Calculations on a bilayer of α-In2Se3-type In2S3 (fourfold side down) in AbBcA AbBcA stacking (sites lettered from the bottom, anions in capitals) with HSE06-D3(BJ) on r²SCAN+rVV10 geometries (remark: not checked against measurements; a layer's own planes slip at some shifts, so it may keep its form only by symmetry; sensitive to the layer spacing, which this method didn't relax) yield an energy relative to AbBcA BcCaB stacking of 134.49 meV per unit cell.
With r²SCAN+rVV10, we obtain for a bilayer of α-In2Se3-type Ga2Se3 (fourfold side down) with its upper layer shifted 5/12 of the cell's long diagonal from AbBcA AbBcA stacking (sites lettered from the bottom, anions in capitals, AbBcA BcCaB is at 1/3) (remark: not checked against measurements) an energy relative to AbBcA BcCaB stacking of 9.4 meV per unit cell, an interlayer spacing between the facing atomic planes of 3.299 Å and an electrostatic potential step (vacuum above minus below) of -2482.0 mV.
With optB86b-vdW, we obtain for a bilayer of α-In2Se3-type Ga2S3 (fourfold side down) in AbBcA CaAbC stacking (registry given bottom first, anions in caps) (remark: not checked against measurements; sensitive to the choice of valence shells) an energy relative to AbBcA BcCaB stacking of 5.19 meV per unit cell and an interlayer spacing between the facing atomic planes of 3.130 Å.